Calculated properties

We ran PBEsol+D3 on ZnCd₂Te₃ in Pm, no. 6 and found that its mean atomic volume is 31.5 Å³/atom.

We ran r²SCAN on V_O⁰ (site 5 of 8) in TiZr₂HfO₈ in Pm, no. 6 (relative to the pure elements, supercell of 24 atoms) (remark: doubtful: it includes the strain energy of another functional's geometry) and found that its formation enthalpy is 5.08 eV.